{"compound": "Mo2La2C3", "space_group": "P21/c", "method": "DFT-r2SCAN", "volume [Å³/atom]": 16.4}
{"compound": "MnS6F2", "space_group": "C2/m", "method": "r2SCAN+rVV10", "electron effective mass [mₑ]": 1.00}
{"compound": "ScLaSi", "space_group": "P4/nmm", "method": "DFT-r2SCAN", "magnetic moment on the lanthanum atom [Bohr magnetons]": 0.34, "magnetic moment on the scandium atom [Bohr magnetons]": 0.45, "magnetic moment on the silicon atom [Bohr magnetons]": -0.04}
{"compound": "Fe2V3P6O24Te", "space_group": "P1", "method": "r2SCAN+U", "average atomic basin volume of iron from Bader analysis [Å³]": 11.2, "average atomic basin volume of vanadium from Bader analysis [Å³]": 7.5, "average atomic basin volume of phosphorus from Bader analysis [Å³]": 2.8, "average atomic basin volume of oxygen from Bader analysis [Å³]": 15.1, "average atomic basin volume of tellurium from Bader analysis [Å³]": 14.6}
{"compound": "PdY6P2Se3", "space_group": "C2/m", "method": "DFT-r2SCAN", "closest Y–P contact distance [Å]": 2.78, "closest Y–Pd contact distance [Å]": 2.81, "closest Y–Se contact distance [Å]": 2.87}
{"compound": "BiSnBa", "space_group": "Immm", "method": "r2SCAN+rVV10", "avg. Bader charge (Ba) [e]": 1.28, "avg. Bader charge (Sn) [e]": -0.59, "avg. Bader charge (Bi) [e]": -0.69}
{"compound": "GaPtHo", "space_group": "Pnma", "method": "DFT-r2SCAN", "shear modulus [GPa]": 35.2, "Young's modulus E [GPa]": 96.6, "Poisson's ratio": 0.37, "mass density [g cm⁻³]": 12.5, "bulk modulus of elasticity [GPa]": 125, "elastic anisotropy index Aᵁ": 1.1}
{"compound": "HfPuNa2S4", "space_group": "P2/m", "method": "DFT-r2SCAN", "volume [Å³/atom]": 21.6}